Calculated properties

F bound to the Ti vacancy in TiC (space group Fm-3m) (F adjacent to 5 Ti and 2 C, with off-site displacement of host C) was studied in PBEsol on rescaled r²SCAN geometries (remark: not checked against measurements; the lone vacancy reconstructs, with host C displaced off the lattice sites), where its binding energy of interstitial F to the vacancy (positive if they attract, without zero-point energy) equals 3.51 eV and its binding energy of interstitial F to the vacancy (positive if they attract, with zero-point energy from r2SCAN) equals 3.51 eV.